DFT results

NiGa (C2/m) by r2SCAN meta-GGA -> reflectance (450 nm) 42 %, reflectance (550 nm) 47 %, reflectance (633 nm) 55 %, reflectance (650 nm) 56 %
LiTh2Si2 (P4/mbm) by r2SCAN meta-GGA -> reflectance (450 nm) 57 %, reflectance (550 nm) 55 %, reflectance (633 nm) 54 %, reflectance (650 nm) 54 %